Calculations on the chlorine-on-oxygen substitutional defect in InGaZnO4 (amorphous) with HISS (remark: a learned potential made the glass; not checked against measurements; some of the neutral vacancies are shallow in r2SCAN, and may ionise in a larger cell) yield a standard deviation over sites of the Fermi level, counted upwards from the conduction band minimum, at which the ion takes two electrons and parts into a neutral O vacancy and a distant ion (charge +1) of 0.43 eV.